First-principles data

r2SCAN+rVV10 gives the band of the wag of NH2 bonded to Hf and Si (the 3rd highest in wavenumber of 3 such; one mode per cell) at the reacting site before the step N-HfCl3* + NH3 → N-HfCl2(NH2)* + HCl (earlier: HfCl4 binds at N-H and loses Cl as HCl) on β-Si3N4(0001) with surface densities of 6.0 nm⁻² for NH2 and 6.0 nm⁻² for NH (1.5 nm² cell) (remark: not checked against measurements; less sure, as it couples to atoms that were held) an IIR per cell (E ⊥ surface) of 13 km/mol. rev-vdW-DF2 gives the band of the O-H stretch of OH bonded to two Al (the higher in wavenumber of 2 such; 3 modes per cell) at the reacting site before the step O-H* + MoCl5 → O-MoCl4* + HCl on hydroxyl-terminated α-Al2O3(0001) (15.3 μ-OH/nm²) (1.4 nm² cell) (remark: not checked against measurements) an IIR per cell (E ⊥ surface) of 30 km/mol. PBEsol predicts that the band of the Si-H stretch of SiH bonded to three Si (one mode per cell) at the reacting site before the step Si-H* + BCl3 → Si-BCl2* + HCl on H-terminated Si(100)-(2×1) (one H per dimer atom) (1.2 nm² cell) (remark: not checked against measurements; rough, from few k-points) has an IR intensity per cell summed over both in-plane directions of 19 km/mol. rev-vdW-DF2 gives the band of the bend of GeH bonded to three Ge (2 modes per cell) at the reacting site before the step SiH4(g) → SiH3* + H* (at two bonded surface atoms (bare Ge and bare Ge)) on otherwise H-saturated Ge(110) surface (1.4 nm² cell) (remark: not checked against measurements) an IIR per cell (E ⊥ surface) of 1.7 km/mol. PBEsol predicts that the band of the bend of OH bonded to Si (the lower in wavenumber of 2 such; one mode per cell) at the reacting site before the step O-H* + O-Hf(NEtMe)3* → (O)2Hf(NEtMe)2* + HNEtMe (earlier: Hf(NEtMe)4 binds at O-H and loses NEtMe as HNEtMe) on amorphous SiO2 with a surface OH density of 4.1 nm⁻² (1.5 nm² cell) (remark: not checked against measurements; one small patch, and a learned potential made the glass) has an IIR per cell (E ⊥ surface) of 28 km/mol. r2SCAN+rVV10 predicts that the band of the Ru-N stretch of NH2 bonded to N and Ru (mixed with the skeletal bend at NH bonded to N and two Ru; one mode per cell) at the reacting site after the step N2H4 → NHNH2* + H* (N2H4 dissociates at a bond to H) on clean Ru(0001) (1.0 nm² cell) (remark: not checked against measurements; the product may have lower forms) has an IIR per cell (E ⊥ surface) of 0.2 km/mol. PBEsol predicts that the band of the bend of OH bonded to two Hf (the highest in wavenumber of 5 such; one mode per cell) on amorphous HfO2 with a surface OH density of 6.7 nm⁻² (1.2 nm² cell) (remark: not checked against measurements; one small patch, and a learned potential made the glass) has an IIR per cell (E ⊥ surface) of 2.3 km/mol. PBEsol gives the band of the torsion of NH2 bonded to Ga (mixed with the Ga-N stretch of NH2 bonded to Ga; the 2nd highest in wavenumber of 4 such; 2 modes per cell) on GaN(0001) with three NH2 and one NH3 per four surface Ga atoms (one adsorbate on each) (1.0 nm² cell) (remark: not checked against measurements; the slab has an unscreened polarization field) an IIR per cell (E ⊥ surface) of 0.2 km/mol. PBEsol gives the band of the Si-H stretch of SiH bonded to two Ge and Si (one mode per cell) at the reacting site after the step SiH2Cl2(g) → SiHCl2* + H* (at the two atoms of one dimer (bare Si and bare Si)) on clean Si0.5Ge0.5(001)-2×1 (2.5 nm² cell) (remark: not checked against measurements; the product may have lower forms; rough, from few k-points) an IR intensity per cell summed over both in-plane directions of 10 km/mol. rev-vdW-DF2 predicts that the band of the Si-H stretch of SiH bonded to three C (the higher in wavenumber of 2 such; 2 modes per cell) at the reacting site after the step SiH4(g) → SiH3* + H* (at two bonded surface atoms (bare Si and bare C)) on otherwise H-covered 4H-SiC(11-20) (1.1 nm² cell) (remark: not checked against measurements; the product may have lower forms) has an IIR per cell (E ⊥ surface) of 12 km/mol.